Calculated properties

## rhombohedral intermetallic TiZn3Ga3 in R-3m, rhombohedral
r²SCAN results
E_f: -0.22 eV atom⁻¹

## orthorhombic zinc titanium nitride (ZnTiN2) in Pna2_1, orthorhombic
HSE06 results
E_f: -0.97 eV atom⁻¹

## orthorhombic titanium cobalt arsenide (TiCoAs) in Pnma, orthorhombic
r²SCAN results
E_f: -0.77 eV atom⁻¹

## Sr2LuBiO6 in P21/c
r2SCAN+rVV10 results
E_f: -2.75 eV atom⁻¹

## Sr4Ca3Co4Ge(PO4)8 in P1
r2SCAN+U results
E_f: -2.71 eV atom⁻¹

## monoclinic intermetallic SrMg9In3 in C2/m, monoclinic
r²SCAN results
E_f: -0.15 eV atom⁻¹

## orthorhombic intermetallic Ti2Zn2In in Cmmm, orthorhombic
r²SCAN results
E_f: -0.24 eV atom⁻¹

## cubic intermetallic Pd2AgBi in Fm-3m, cubic
r2SCAN+rVV10 results
E_f: -0.20 eV atom⁻¹

## monoclinic lead tungsten oxide (Pb3WO6) in P2_1/c, monoclinic
HSE06+D3 results
E_f: -1.50 eV atom⁻¹

## Nb2InC MAX phase
r²SCAN results
E_f: -0.53 eV atom⁻¹

## Rb2GeSe3 in P-1
r²SCAN results
E_f: -1.03 eV atom⁻¹

## orthorhombic yttrium silver sulfide (Y6AgS4) in Cmcm, orthorhombic
r²SCAN results
E_f: -1.74 eV atom⁻¹

## monoclinic sodium titanium oxide (Na2Ti2O5) in C2/m, monoclinic
r²SCAN results
E_f: -2.86 eV atom⁻¹
lab value: Na2Ti2O5 (orthorhombic): formation enthalpy -2539.7 kJ/mol (298.15 K)

## Na3SmCl6 in R3
r²SCAN results
E_f: -2.31 eV atom⁻¹

## Ge15VTe8Se8 in P1
r²SCAN results
E_f: -0.12 eV atom⁻¹

## rhombohedral As2Te2Se in R-3m, rhombohedral
r2SCAN+D4 results
E_f: -0.04 eV atom⁻¹

## orthorhombic holmium platinum silicide (HoPt2Si) in Pnma, orthorhombic
r²SCAN results
E_f: -1.26 eV atom⁻¹

## hexagonal tantalum telluride (TaTe2) in P-6m2, hexagonal
rev-vdW-DF2 results
E_f: -0.31 eV atom⁻¹

## orthorhombic AlSbTe in Pnma, orthorhombic
r2SCAN+rVV10 results
E_f: -0.32 eV atom⁻¹

## monoclinic barium cadmium chloride (Ba2CdCl6) in P2_1/c, monoclinic
r2SCAN+rVV10 results
E_f: -2.48 eV atom⁻¹

## rhombohedral AgSb2Te4 in R-3m, rhombohedral
r2SCAN+D4 results
E_f: -0.11 eV atom⁻¹

## Ba3(PO4)2 in R-3m
r²SCAN results
E_f: -3.15 eV atom⁻¹
lab value: formation enthalpy -4174 kJ/mol, or -3.328 eV/atom (298.15 K)

## SrNb2O4 in Pbcm
r²SCAN results
E_f: -2.89 eV atom⁻¹

## Zr10Si3Sb3F in P-62m, no spin
r²SCAN results
E_f: -0.94 eV atom⁻¹

## tetragonal intermetallic Hf4CdIn10Al in P4mm, tetragonal
r2SCAN+rVV10 results
E_f: -0.18 eV atom⁻¹

## tetragonal scandium cobalt aluminum germanide (Sc2CoAl4Ge2) in I4/mmm, tetragonal
r²SCAN results
E_f: -0.62 eV atom⁻¹

## orthorhombic In4AlAs3Se3 in Pmm2, orthorhombic
HSE06 results
E_f: -0.52 eV atom⁻¹

## monoclinic hafnium selenide (HfSe3) in P2_1/m, monoclinic
r2SCAN+rVV10 results
E_f: -1.18 eV atom⁻¹

## monoclinic Sc5CO5 in C2/m, monoclinic
r²SCAN results
E_f: -3.09 eV atom⁻¹

## orthorhombic intermetallic Rh3AuZn4 in Pmmm, orthorhombic
r²SCAN results
E_f: -0.43 eV atom⁻¹

## orthorhombic intermetallic MgNiAl4 in Cmcm, orthorhombic
r²SCAN results
E_f: -0.25 eV atom⁻¹

## monoclinic gallium selenide (Ga2Se3) in C2/c, monoclinic
r²SCAN results
E_f: -0.65 eV atom⁻¹
lab value: Ga2Se3 (phase not stated): formation enthalpy -406 kJ/mol